Computed values

Q: What does HSE06 give for orthoferrosilite (ferrous metasilicate)?
A: The theoretical E$_g$ (direct) is 3.28 eV.

In experiments on BaSm2ZnO5 (Pnma), the static permittivity is 18.5 (ceramic, microwave frequency (GHz)).
Task: estimate the RPBE result for BaSm$_2$ZnO$_5$ (Pnma, No. 62).
Answer: static k value 33.0